[PBE+U] CoHf2O5 (Cmcm): energy of formation = -3.3 eV per atom
[PBEsol] Ti2W5 (Fmmm): energy of formation = 0.0 eV per atom